Simulation summary

crystal  space group  method  calculated VBM–CBM gap [eV]
thallous oxide  R3̄m, #166  r²SCAN+D3(BJ)  0.83
ordered Al₁.₂₅Ga₀.₇₅NAs  Cm, #8  HSE06  0.00
Au₂Cr₂O₇  C2/m, #12  PBEsol+DMFT  0.00
MgCdZn₄O₆  P3, #143  LMBJ  2.85